Simulation summary

Compound, Symmetry, Case, expt., Method, Remark, Result
LaY(BO3)2, R-3, (10-14) surface, -, DFT-r2SCAN, -, ionization potential 6.1 eV
CdF2·2H2O, No. 20, -, -, r2SCAN+rVV10, -, formation energy -1.5 eV per atom
Zn4P2BrCl, No. 121, -, -, DFT-r2SCAN, -, volume 22 Å³ per atom
Ba2Sb7I, P213, -, -, DFT-HSE06, -, theoretical band gap 1.6 eV
BaSrAsF, No. 2, (102) surface plane, -, DFT-r2SCAN, about 0.9 eV less on a face of like energy, semilocal ionisation energy 2.73 eV; semilocal electron affinity 0.99 eV
corundum-type V2O3, -, -, formation enthalpy = -290 kcal/mol (298 K), r2SCAN+rVV10, -, formation energy -2.7 eV per atom
GeMoO4, I41md, -, -, DFT-r2SCAN, -, theoretical band gap 0.0 eV
Rb2GdScO4, No. 10, (111) surface plane, -, r2SCAN+rVV10, -, surface energy 0.6 J/m²